{"formula": "LiNbO3-type FeScO3", "sg": "R3c", "xc": "r2SCAN+U", "density [g/cm³]": 4.54, "energy above competing phases [meV/atom]": 31}
{"formula": "trigonal Be1 F8 K6 Mo1 O3", "sg": "P3m1", "xc": "DFT (r2SCAN)", "energy of formation [eV per atom]": -2.90}